{"compound": "adsorbate-free Mo (110) facet", "system": "surface Mo atom (bonded to H and 10 Mo; level with the adsorbate-free surface's top heavy atom; one of 3 alike) beside the adsorbed product of the step OMe* → H2C=O* + H* (earlier: OMe is adsorbed alone), at a coverage of 0.89/nm²", "method": "PBEsol ΔSCF on r2SCAN+rVV10 geometries", "remark": "the product may have lower forms", "Mo 3d5/2 binding energy (referenced to the Fermi level, calibrated to one measured line) [eV]": 227.71, "Mo 3d5/2 core-level shift with respect to the substrate line [eV]": -0.19}
{"compound": "adsorbate-free W (110) facet", "system": "Mo atom (in Cl3MoO; bonded to O and 3 Cl, and to 2 W of the surface) of the adsorbed product of the step MoOCl4 → MoOCl3* + Cl*, at a coverage of 0.88/nm²", "method": "r2SCAN ΔSCF on r2SCAN+rVV10 geometries", "remark": "its lab check passed, but had no case like this; not fully relaxed in its magnetic state; its calibration, in a metal, may not carry over; the product may have lower forms; less sure for a transition metal in a compound", "Mo 3d5/2 binding energy (referenced to the Fermi level, calibrated to one measured line) [eV]": 227.92}